Calculated properties

| Formula | System | Functional | Remark | Isotropic hyperfine constant a(²⁹Si) [MHz] | Anisotropic ²⁹Si hyperfine constant b (A∥ = a + 2b) [MHz] |
|---|---|---|---|---|---|
| elemental silicon | interstitial fluorine next to a monovacancy, charge 0, spin 1/2, about Cs symmetry, nucleus: Si with 3 Si at 2.35 to 2.48 Å, 3.84 Å from the atom with the most spin, mean of 2 alike | HSE06 | the isotropic part lacks core polarization | -30.2 | -1.47 |